First-principles data

[ωB97M-V/SMD//B3LYP-D4 with no outer waters] [La(C6H4O2)(OH)(H2O)4] in aqueous solution, distorted pentagonal bipyramidal, singlet, ligand bound by 2 phenolic O; ligand, in any protonation state: catecholate: lowest Wiberg bond order from La to the ligand's phenolic O = 0.39, highest Wiberg bond order from La to the ligand's phenolic O = 0.40, Wiberg bond order from La to hydroxide = 0.72, lowest Wiberg bond order from La to water = 0.19, highest Wiberg bond order from La to water = 0.22